According to r²SCAN+rVV10, Hf4PbSe8Te2 [P3m1, #156] has a formation energy of -1.1 eV/atom.